Computed values

When the band of the antisymmetric deformation of CH3 bonded to Pt (6 modes per cell) at the reacting site after the step Pt(MeCp)Me3 → C9H15Pt* + H* (Pt(MeCp)Me3 dissociates at a C-H bond of the ring's methyl) on bare ruthenium (0001) substrate (lateral cell size 1.0 nm²) is calculated with rev-vdW-DF2 (remark: not checked against measurements; the product may have lower forms), the IR intensity per cell with the field normal to the surface is 6.8 km/mol.
When the band of the symmetric N-H stretch of weakly hydrogen-bonded NH2 bonded to Hf and Si (the lower in wavenumber of 2 such; one mode per cell) at the reacting site after the step N-HfCl2(NH2)* + NH3 → N-HfCl(NH2)2* + HCl (earlier: HfCl4 binds at N-H and loses Cl as HCl, then NH3 replaces the grafted group's Cl with NH2, releasing HCl) on β-Si3N4(0001) with NH2 and NH coverages of 6.0 and 6.0 nm⁻² (lateral cell size 1.5 nm²) is calculated with r²SCAN+rVV10 (remark: not checked against measurements; the product may have lower forms), the IR intensity per cell with the field normal to the surface is 25 km/mol.
We ran rev-vdW-DF2 on the band of the bend of SiH bonded to three Si (2 modes per cell) at the reacting site after the step Si2H6(g) → Si2H5* + H* (at two neighbouring top atoms (bare Si and bare Si)) on otherwise H-terminated Si(111) (lateral cell size 1.2 nm²) (remark: not checked against measurements; the product may have lower forms) and found that its IR intensity per cell with the field normal to the surface is 0.3 km/mol.
We ran GGA-PBEsol on the band of the twist of NH2 bonded to Ga and Hf (mixed with the rock of NH2 bonded to Ga; one mode per cell) at the reacting site after the step N-H* + HfCl4 → N-HfCl3* + HCl on (10-10) face of GaN whose topmost Ga atoms each carry one NH2 and whose topmost N atoms each carry one H (lateral cell size 1.0 nm²) (remark: not checked against measurements; the product may have lower forms) and found that its IR intensity per cell with the field normal to the surface is 5.2 km/mol.
We ran GGA-PBEsol on the band of the O-H stretch of hydrogen-bonded OH bonded to Hf and Si (one mode per cell) at the reacting site before the step O-HfCl3* + H2Se → O-HfCl2(SeH)* + HCl (earlier: HfCl4 binds at O-H and loses Cl as HCl) on Q³ α-cristobalite SiO2(101) surface (4.9 SiOH nm⁻²) (lateral cell size 1.6 nm²) (remark: not checked against measurements) and found that its IR intensity per cell with the field normal to the surface is 4.1 km/mol.
We ran rev-vdW-DF2 on the band of the up-and-down vibration of H bonded to three Ir (one mode per cell) at the reacting site after the step Ru(EtCp)2 → C14H17Ru* + H* (Ru(EtCp)2 dissociates at a C-H bond of an ethyl's CH3) on bare iridium (111) substrate (lateral cell size 1.0 nm²) (remark: not checked against measurements; the product may have lower forms) and found that its IR intensity per cell with the field normal to the surface is 0.0 km/mol.
When the band of the Hf-O stretch of O bonded to Hf and three La (mixed with the La-O stretch of O bonded to Hf and three La; Hf-O stretch of O bonded to Hf and two La; one mode per cell) at the reacting site after the step HfCl4 → HfCl3* + Cl* on bare h-La2O3(0001) (lateral cell size 1.2 nm²) is calculated with GGA-PBEsol (remark: not checked against measurements; other bonds also changed, which the equation doesn't show; the product may have lower forms; rough, from few k-points), the in-plane IR intensity per cell (x + y) is 690 km/mol.
We ran GGA-PBEsol on the band of the torsion of CH3 bonded to N (mixed with the skeletal bend at Hf bonded to three N and two O; 3 modes per cell) at the reacting site after the step O-H* + Hf(NMe2)4 → O-Hf(NMe2)3* + HNMe2 on AlN(10-10), with one OH on each top Al and one H on each top N (0.9 nm² cell) (remark: not checked against measurements; the product may have lower forms; less sure, as it couples to atoms that were held) and found that its IR intensity per cell with the field normal to the surface is 15 km/mol.
When the band of the Hf-O stretch of OH bonded to two Hf (mixed with the bend of OH bonded to two Hf; the higher in wavenumber of 2 such; one mode per cell) at the reacting site before the step O-HfCl3* + H2O → O-HfCl2(OH)* + HCl (earlier: HfCl4 binds at O-H and loses Cl as HCl) on (-111) facet of monoclinic HfO2 hydroxylated to 2.3 terminal and 2.3 bridging OH sites per nm² (lateral cell size 1.3 nm²) is calculated with r²SCAN+rVV10 (remark: not checked against measurements; less sure, as it couples to atoms that were held), the IR intensity per cell with the field normal to the surface is 0.2 km/mol.
We ran GGA-PBEsol on the band of the O-C stretch of CH3 bonded to O (one mode per cell) at the reacting site before the step OMe* + H* → MeOH (earlier: MeOH dissociates at a bond to H) on bare rhodium (111) substrate (lateral cell size 1.0 nm²) (remark: not checked against measurements) and found that its IR intensity per cell with the field normal to the surface is 47 km/mol.
When the band of the symmetric N-H stretch of NH2 bonded to two Mo (2 modes per cell) at the reacting site after the step N2H4 → NH2* + NH2* (N2H4 dissociates at its N-N bond) on bare molybdenum (110) substrate (lateral cell size 1.1 nm²) is calculated with rev-vdW-DF2 (remark: not checked against measurements; the product may have lower forms), the IR intensity per cell with the field normal to the surface is 0.1 km/mol.
We ran GGA-PBEsol on the band of the Al-O stretch of O bonded to Al, Ga and In (mixed with the In-O stretch of O bonded to Al, Ga and In; one mode per cell) at the reacting site after the step O-AlMe(OiPr)* + H2O → O-Al(OH)(OiPr)* + CH4 (earlier: AlMe2(OiPr) monomer binds at O-H and loses Me as CH4) on a-InGaZnO4 terminated by OH at an areal density of 6.9 nm⁻² (lateral cell size 1.2 nm²) (remark: not checked against measurements; one small patch, and a learned potential made the glass; the product may have lower forms) and found that its IR intensity per cell with the field normal to the surface is 20 km/mol.
We ran r²SCAN+rVV10 on the band of the symmetric Si-C stretch of CH3 bonded to Si (one mode per cell) at the reacting site after the step S-H* + SiMe3(NMe2) → S-SiMe3* + HNMe2 on zinc-blende ZnS(110), with one H2S for each top Zn, a third of them split into SH and H (1.2 nm² cell) (remark: not checked against measurements; the product may have lower forms) and found that its IR intensity per cell with the field normal to the surface is 7.3 km/mol.
We ran rev-vdW-DF2 on the band of the bend of OH bonded to two Zr (the 2nd highest in wavenumber of 4 such; 3 modes per cell) at the reacting site after the step O-H* + HfCl4 → O-HfCl3* + HCl on hydroxylated m-ZrO2(001) with 7.5 bridging OH/nm² (lateral cell size 1.1 nm²) (remark: not checked against measurements; the product may have lower forms) and found that its IR intensity per cell with the field normal to the surface is 3.7 km/mol.
We ran r²SCAN+rVV10 on the band of the N-H stretch of hydrogen-bonded NH bonded to three Ti (2 modes per cell) at the reacting site after the step N-H* + MoO2Cl2 → N-MoO2Cl* + HCl on TiN(111), with a full layer of NH in the places of the next N (0.9 nm² cell) (remark: not checked against measurements; an idealized termination; the product may have lower forms) and found that its IR intensity per cell with the field normal to the surface is 10 km/mol.
When the band of the symmetric W-C stretch of C bonded to Mo, O and three W (mixed with the skeletal bend at C bonded to Mo, O and three W; the higher in wavenumber of 2 such; one mode per cell) at the reacting site after the step Mo(CO)6 → Mo(CO)5* + CO* on bare tungsten (110) substrate (lateral cell size 1.1 nm²) is calculated with r²SCAN+rVV10 (remark: not checked against measurements; the product may have lower forms), the IR intensity per cell with the field normal to the surface is 26 km/mol.
When the band of the bend of GeH bonded to three Si (2 modes per cell) at the reacting site before the step O-H* + SiMe3(NMe2) → O-SiMe3* + HNMe2 on Si0.5Ge0.5(100), with OH on each dimer's Si and H on its Ge, on alternate sides of the row (lateral cell size 1.2 nm²) is calculated with GGA-PBEsol (remark: not checked against measurements; one random arrangement of the alloy), the IR intensity per cell with the field normal to the surface is 1.0 km/mol.
When the band of the umbrella of CH3 bonded to N (mixed with the antisymmetric deformation of CH3 bonded to Si; 2 modes per cell) at the reacting site after the step SiMe3(NMe2) → SiMe3* + NMe2* on bare silver (111) substrate (lateral cell size 1.2 nm²) is calculated with rev-vdW-DF2 (remark: not checked against measurements; the product may have lower forms), the IR intensity per cell with the field normal to the surface is 0.5 km/mol.
When the band of the antisymmetric C-H stretch of CH3 bonded to Si (6 modes per cell) at the reacting site after the step SiMe3(NMe2) → SiMe3* + NMe2* on bare InAs(110) (lateral cell size 1.6 nm²) is calculated with rev-vdW-DF2 (remark: not checked against measurements; the product may have lower forms), the IR intensity per cell with the field normal to the surface is 13 km/mol.
We ran rev-vdW-DF2 on the band of the Zn-O stretch of OH bonded to Zn (one mode per cell) at the reacting site after the step O-H* + HfCl4 → O-HfCl3* + HCl on hydroxylated wurtzite ZnO(0001) surface at a bridging OH coverage of 5.6 nm⁻² (lateral cell size 1.1 nm²) (remark: not checked against measurements; the slab has an unscreened polarization field; the product may have lower forms) and found that its IR intensity per cell with the field normal to the surface is 3.1 km/mol.